Calculated properties

compound; system; theory; remark; transition level above valence band of 4H-SiC (0/-1) [eV]; transition level below conduction band of 4H-SiC (0/-1) [eV]; transition level above valence band of amorphous SiO2 (0/-1) [eV]; transition level below conduction band of amorphous SiO2 (0/-1) [eV]
substitutional Si on the C site near the SiO2/4H-SiC(11-20) interface; 4H-SiC region, 2.0 Å from interface no. 2, 4 Si in the site's first coordination shell; HSE06; "one site in one model; one charge is only metastable; this method missed its lab check"; 3.29; -0.15; 5.40; 2.07